## CuPt-ordered As₂GaIn(11-20), slab thickness = 8.4 Å
HSEsol results
theoretical energy gap: 1.52 eV
experiment: Ga0.5In0.5As (alloy, F-43m): band gap 0.72 eV (polycrystal, 300 K, direct, n = 5e16 to 2.5e18 cm-3, photoconductivity)

## GaInSSe in P3m1, #156, nanosheet, 1L nanosheet
PBE+D3(BJ) results
direction-averaged hole mass m_h (harmonic mean): 0.289 m_0

## WCrSi4 in Cmmm, (100) surface, 4.4 Å film
DFT-LDA results
remark: doubtful
specific surface energy: 2.35 J/m^2

## CsCl-type AgSc(110), slab thickness = 12.0 Å
WC results
work function Φ: 3.13 eV